First-principles data

According to r2SCAN+rVV10, a freestanding (101)-oriented tetragonal Hf0.5Zr0.5O2 (P42/nmc) thin film with a thickness of 6 cation layers (indexed on a 3.6 × 3.6 × 5.2 Å cell, Hf and Zr in alternate planes, bare, doped with 2 Ga for Hf and 1 O vacancy per 45 Å² cell, dopants in the middle layers) (remark: not checked against measurements; the doped film is only metastable) has a mean effective coordination number (ECoN) of Ga of 3.9, an average length of the bonds formed by gallium of 1.873 angstrom, an average q_Bader(Ga) of 1.92 e, a d_min(Ga–Ga) of 5.35 angstrom, a separation of the closest Ga–V_O pair of 2.55 angstrom and a mean per-bond change in bond vector at large distances from the dopants of 0.15 angstrom.
At the r2SCAN+rVV10 level, a free-standing (110)-cut membrane of rutile-structured SnO2 (P42/mnm) comprising 6 cationic layers (2×1 cell, bare, doped with 2 Ga for Sn and 1 O vacancy per 43 Å² cell, dopants in the middle layers) (remark: not checked against measurements) shows a mean effective coordination number (ECoN) of Ga of 5.0, an average length of the bonds formed by gallium of 1.934 angstrom, an average q_Bader(Ga) of 1.97 e, a d_min(Ga–Ga) of 2.83 angstrom, a separation of the closest Ga–V_O pair of 2.34 angstrom and a mean per-bond change in bond vector at large distances from the dopants of 0.03 angstrom.